{"formula": "BiZrO4", "sg": "P-1", "case": "(01-1) surface", "xc": "HSE06, as a correction to r2SCAN+rVV10", "remark": "about 0.4 eV less on a face of like energy", "ionisation energy by HSE06 at the most stable face [eV]": 6.65, "electron affinity by HSE06 [eV]": 4.55}